Simulation summary

According to HSE06, cubic MnCs2I6 [Fm-3m] has a calculated VBM–CBM gap of 0.0 eV.

At the HSE06 level, trigonal NiCo2RuSi2 [P3m1] shows a calculated VBM–CBM gap of 0.0 eV.

According to HSE06, Pb2STe [R3m] (R3m order with 38% unlike pairs) has a calculated VBM–CBM gap of 0.9 eV.

According to PBEsol, cubic FeCaSrRaSe6 [F-43m] has a calculated VBM–CBM gap of 0.0 eV.